Compound & System & Theory & Remark & Energy relative to the bulk rutile (P42/mnm) phase and free NH3 and H2O at 0 K [meV per cation] \\
\hline
free-standing TiO2(001) thin film (rutile, P42/mnm, 10 cation layers) & 2×2 cell, with 2 × (3 O replaced by 2 N) on each face per 84 Å² cell & r2SCAN+rVV10 & not checked against measurements; these methods wrongly put other TiO2 phases below rutile & 932.7 \\